RPBE//r2SCAN+rVV10 gives the etch step (*O)SiF3 + HF(g) + H2O(g) → *OH + H2O(g) + SiF4(g) (HF breaking the last Si-O back bond, with H2O as the proton's relay; once the site has reacted with 2 HF) on (101) surface of α-cristobalite SiO2 with 4.9 fluorine atoms per square nanometer (1.63 nm² cell) (remark: r2SCAN+rVV10 missed its lab check on barriers; a higher saddle may lie on the way; the saddle covers only a later part of the step; the saddle covers only part of the step) a reverse barrier height measured from the adsorbed product state of 1.39 eV.

HSE06 on r2SCAN geometries predicts that an O atom (neighbours Zn at 1.98 Å (which has 3 O), Zn at 2.04 Å (4 O), In at 2.13 Å (6 O), In at 2.14 Å (5 O); 2.67 Å from the defect) at an O vacancy holding one H (charge +1; as H on metal; the missing O was bonded to 2 In, 1 Ga and 1 Zn; nearest metals Ga at 1.7 Å, Zn at 2.0 Å, In at 2.6 Å, In at 2.9 Å and Ga at 3.2 Å) in reduced-density amorphous InGaZnO4 (ρ = 5.53 g cm⁻³) (remark: such values missed their lab check; a learned potential made the glass) has an electric quadrupole coupling constant C_Q of the O-17 nucleus of -2.04 MHz and an asymmetry parameter of the nuclear quadrupole interaction of 0.40.

r²SCAN predicts that an O atom (bonded to 1 In and 2 Zn; to 1 In and 3 Zn without the defect; 2.95 Å from the defect) at an O vacancy (charge 0; the missing O was bonded to 3 In and 1 Zn; nearest metals In at 1.9 Å, In at 2.2 Å, Zn at 2.3 Å, In at 2.3 Å and Zn at 3.2 Å) in a-In–Ga–Zn–O with cation ratio In:Ga:Zn = 4:2:3 (remark: not checked against measurements; a learned potential made the glass; it may ionize in a larger cell; with the core hole its sign may differ) has an initial-state O 1s core-level binding energy shift relative to the O average in the defect-free film of -0.45 eV and an initial-state ΔBE(O 1s) vs. the same atom without the defect of 0.08 eV.

r²SCAN predicts that hydrogen at an interstitial site (H_{i}) in 4H-SiC (in its lowest form at each charge) (remark: not checked against measurements) has a charge-state transition level (+1/−1) referenced to the VBM of 1.34 eV, a dε(+1/-1)/dP, referenced to the VBM of 2 meV/GPa and a pressure derivative of the (+1/-1) level depth below the conduction-band minimum of 1 meV/GPa.

r2SCAN+rVV10 predicts that one Ne atom in a-HfO2 (at one cell's lowest site, centred 2.54 Å from the nearest atom of the undisturbed glass, closest contact Ne to O 2.60 Å, at rest) (remark: a learned potential made the glass) has a guest harm. vib. freq. (highest, glass fixed) of 200 cm^-1, a 2nd largest harmonic wavenumber of the guest species with the host immobilized of 150 cm^-1 and a 3rd highest harmonic vibrational wavenumber of the guest in the rigid glass of 100 cm^-1.

LAK ΔSCF on r2SCAN geometries gives a-In–Ga–Zn–O with cation ratio In:Ga:Zn = 3:1:1 (defect-free, quenched sample 4) (remark: such values missed their lab check; a learned potential made the glass) a change in mean BE(O 1s) − mean BE(In 3d) vs. crystalline In2O3 of 0.04 eV, a shift in the mean binding-energy separation (O 1s minus Ga 2p) with respect to crystalline β-Ga2O3 of -0.43 eV and a change in mean BE(O 1s) − mean BE(Zn 2p) vs. crystalline ZnO of -0.38 eV.

r²SCAN gives a Zn atom (bonded to 3 O and 1 H; to 4 O without the defect; 1.83 Å from the defect) at an O vacancy holding two H (charge 0; as two H on metals; the missing O was bonded to 2 Ga and 2 Zn; nearest metals Ga at 1.9 Å, Zn at 2.3 Å, Zn at 2.7 Å, Zn at 3.0 Å and Ga at 3.0 Å) in amorphous gallium zinc oxide with an atomic Ga:Zn ratio of 1:1 (remark: such values missed their lab check; a learned potential made the glass) a ⁶⁷Zn quadrupole coupling C_Q (eQV_zz/h) of 24.8 MHz and an asymmetry parameter of the nuclear quadrupole interaction of 0.28.

r2SCAN+rVV10//rev-vdW-DF2 gives the dissociation of adsorbed AlBr into adsorbed Al and Br on W(110) (remark: this method puts whole depositions too far uphill) a surface reaction energy ΔE, each adsorbate in its own cell of -0.40 eV.

r²SCAN gives H_i defect in amorphous In-Zn oxide, cation ratio In:Zn = 2:1 (charge -1, as a hydroxyl whose O is bonded to Zn at 2.06 Å, In at 2.19 Å, with the next O 1.73 Å from H) (remark: a learned potential made the glass; this method's wavenumbers just missed their lab check) a harmonic wavenumber of the O–H stretching mode of 3128 cm^-1, a bond length d(O-H) of 0.995 angstrom and a Bader charge of H of 0.61 e.

r2SCAN+rVV10 predicts that Cl adsorbed on clean Ge(100)-p(2×2) with tilted dimers, 12.5 atoms/nm² (1.28 nm² cell) (remark: a rebuilt layer, which a real surface needn't reach; this method missed its lab check on level shifts) has a vacuum-level shift ΔE_vac from the unmodified surface, with the slab-interior potential as reference of 1.54 eV.

LAK on r2SCAN geometries gives an O atom (neighbours Ga at 1.83 Å (which has 4 O), In at 1.98 Å (5 O), In at 2.13 Å (6 O); 1.99 Å from the defect) at an O vacancy (charge +1; the missing O was bonded to 1 In, 1 Ga and 2 Zn; nearest metals Zn at 1.9 Å, Zn at 1.9 Å, Ga at 2.0 Å, In at 2.4 Å and In at 3.3 Å) in a-In–Ga–Zn–O with cation ratio In:Ga:Zn = 2:3:1 (remark: a learned potential made the glass; the structure isn't a minimum in HSE06; this form is never the stable one in HSE06) a site-projected s spin magnetisation (PAW sphere) of 0.003 electrons and a p-projected spin density integrated over the atomic PAW sphere of 0.052 electrons.

a mean-field microkinetic model on RPBE//rev-vdW-DF2 (worse than guessing on published processes) predicts that thermal ALD of IrSi on Si-terminated IrSi(011) (b < a < c setting) using IrH(PF3)4 followed by SiH2Cl2 (doses: 10 Pa for 2 s then 100 Pa for 10 s, with 5 s purges) (remark: this model missed its lab check; growth from the precursor alone may be false; saturation is unsure, as dense layers rebuild the surface; no growth of IrSi; that may be false, as this functional puts deposition too far uphill; not yet steady) has a net Ir GPC at 300 °C of 0.00 atoms/nm², a net Si GPC at 300 °C of 0.00 atoms/nm², a net Ir GPC at 400 °C of 0.00 atoms/nm² and a net Si GPC at 400 °C of 0.00 atoms/nm².

PBEsol gives the Σ51 (551)[1-10] symmetric tilt grain boundary in rock-salt TiC (remark: not checked against measurements) a σGB (grain boundary energy) of 1.871 J/m^2.

LC-ωPBE-D3(BJ)/SMD//B3LYP-D4 predicts that the aqueous reaction H2O + H16Si10 (SMILES [SiH2]1[SiH]2[SiH2][SiH]3[SiH2][SiH]1[SiH2][SiH]([SiH2]2)[SiH2]3) → H18OSi10 (SMILES O[SiH2][SiH]1[SiH2][SiH]2[SiH2][SiH2][SiH2][SiH]([SiH2]1)[SiH2]2) (undissociated molecules at 1 mol/L in pure water, no explicit solvent) (remark: checked against only a few measurements) has a ΔG at 25 °C of -14.2 kJ mol⁻¹.

optB88-vdW on rev-vdW-DF2 geometries gives an ordered monolayer of the amine C18H39N (R-NH2 → RNH2*, R = octadecyl) on TiO2(101) (anatase, clean surface) (5.17 molecules per nm², 2 per cell) (remark: not checked against measurements) a ΔE_rxn per molecule (vs uncoated surface + gas, negative if favourable) of -3.24 eV.

optB88-vdW//rev-vdW-DF2 gives Al(CH3CH(CH2)CH3)Cl adsorbed on Al-terminated γ-TiAl(110) (remark: the same calculation in rev-vdW-DF2 missed its lab check) a formation energy w.r.t. Al(s) + CH4(g) + HCl(g) + H2(g) of -0.16 eV.

HSE06 ΔSCF on r2SCAN geometries predicts that an O atom (neighbours Ga at 1.94 Å (which has 5 O), Zn at 2.04 Å (4 O), Zn at 2.13 Å (4 O), In at 2.16 Å (4 O); 2.65 Å from the defect) at an O vacancy (charge 0; the missing O was bonded to 3 In and 1 Zn; nearest metals In at 1.8 Å, In at 2.0 Å, Zn at 2.1 Å, In at 2.6 Å and Ga at 3.3 Å) in a-In–Ga–Zn–O with cation ratio In:Ga:Zn = 2:1:1 (remark: not checked against measurements; a learned potential made the glass) has a core-electron binding energy shift ΔCEBE of O 1s from the O mean in the defect-free film of 0.25 eV.

r2SCAN+rVV10 predicts that a surface Ir atom (bonded to H and 9 Ir, and to Si of the adsorbate; 0.2 Å above the adsorbate-free surface's top heavy atom) beside reacted SiH(NMe2)3 (split into C6H18N3Si (on Ir) and H (on Ir)) on bare Ir(111) (coverage 0.98 per nm²) (remark: other products may be lower) has a bond distance R(Ir–H) of 1.79 angstrom, a min. Ir-Ir bond distance of 2.74 angstrom, a largest bonded Ir–Ir distance of 2.83 angstrom and an interatomic distance of the Ir-Si bond (substrate to adsorbate) of 2.31 angstrom.

ωB97M-V/SMD//B3LYP-D4 gives the reaction Si(SiH3)2(OH)-SiH3 + HF (Si-Si cleavage, aqueous, Si cluster model) (4 further explicit waters, etchant at 1 mol/L, associative path) (remark: this method missed its lab check) an effective activation Gibbs energy at 25 °C (maximum rise above the lowest preceding minimum, reactants included) of 90.2 kJ mol⁻¹, a log10 of the per-bond transition state theory rate in s⁻¹ at 25 °C in 1 M etchant of -3.0 and a log_10 of the per-bond second-order Eyring rate constant (M⁻¹ s⁻¹) at 25 °C in the dilute limit of -3.0.

optB88-vdW//rev-vdW-DF2 predicts that the OH/ZrSi2(021) adlayer (Si-terminated substrate, axes c < a < b) (0.92 nm² cell) (remark: not checked against measurements; the surface itself rearranges) has an E_f per adsorbate at 8.7 nm⁻² (average, referenced to H2O(g) and H2(g)) of -1.26 eV.

LAK on r2SCAN geometries gives a Zn atom (bonded to 4 O at 1.92 to 2.03 Å) in amorphous indium zinc oxide with an atomic In:Zn ratio of 1:3 (defect-free, quenched sample 4) (remark: such values missed their lab check; a learned potential made the glass) a ⁶⁷Zn quadrupole coupling C_Q (eQV_zz/h) of -14.2 MHz.

rev-vdW-DF2 predicts that a single oxygen atom adsorbed on a suspended GaSe monolayer has a lowest-energy charge state for a mid-gap Fermi level of 0.00 e.

HSE06 predicts that N on O's site in bixbyite In2O3 (Ia-3) (charge 0, spin 1/2, about C1 symmetry, nucleus: O with 4 In at 2.17 to 2.21 Å, 2.84 Å from the atom with the most spin) has a ¹⁷O A-tensor eigenvalue of smallest magnitude of -3.90 MHz, a ¹⁷O HFC principal value Aii (second largest in magnitude) of -4.23 MHz, a ¹⁷O principal hyperfine coupling constant (largest in magnitude) of -23.1 MHz and an A_iso^core(¹⁷O) of 5.12 MHz.

r²SCAN predicts that an O atom (neighbours Ga at 1.87 Å (which has 4 O), Zn at 1.89 Å (4 O), Zn at 1.96 Å (3 O); 2.84 Å from the defect) at an O vacancy (charge +1; the missing O was bonded to 1 In and 2 Zn; nearest metals Zn at 1.8 Å, In at 1.9 Å, Zn at 1.9 Å, Zn at 2.9 Å and In at 3.0 Å) in a-In–Ga–Zn–O with cation ratio In:Ga:Zn = 1:1:4 (remark: not checked against measurements; a learned potential made the glass; this form is never the stable one in HSE06) has an A_iso(¹⁷O) of -26.7 MHz, a principal ¹⁷O HFCC (smallest in magnitude) of -14.6 MHz, an intermediate-magnitude principal component of the oxygen-17 hyperfine interaction of -14.6 MHz and a largest-magnitude ¹⁷O A-tensor principal component of -51.0 MHz.